Computed values

Formula & Space group & Case & Functional & Remark & out-of-plane strain normal to (0001) [%] \\
\hline
ZnPbTe$_{2}$ & R3m & +2% (0001) biaxial strain & HSE06+D3 & - & -2.291 \\
Al$_{5}$Ag$_{4}$Ni & P3m1 & -1% (0001) biaxial strain & DFT-r2SCAN & - & 0.895 \\
SnCdPb$_{3}$Te$_{5}$ & R3m & -0.8% (0001) biaxial strain & DFT-r2SCAN & - & 0.809 \\
ordered CuGa$_{0.5}$Al$_{0.5}$O$_{2}$ & P$\bar{3}$m1 & +0.8% (0001) biaxial strain & DFT-r2SCAN & - & -0.294 \\
Sn$_{3}$S$_{3}$Se$_{2}$Te & P3m1 & -0.8% (0001) biaxial strain & r²SCAN+D3(BJ) & - & 0.653 \\
Sn3Si2 & R-3m & +2% biaxial strain in the (0001) plane & DFT-r2SCAN & - & -0.822 \\
Cr$_{6}$Fe$_{7}$ & R$\bar{3}$m & +2% (0001) biaxial strain & DFT-PBEsol & doubtful & -1.137 \\
Ba4ZrTaRu2O12 & R-3m & -0.5% biaxial strain in the (0001) plane & DFT-r2SCAN & - & 0.355 \\